Calculated properties

According to DFT-r2SCAN, Nb8N (P42/mnm) has a DOS within ~0.4 eV of E_F of 0.858 states/eV per atom.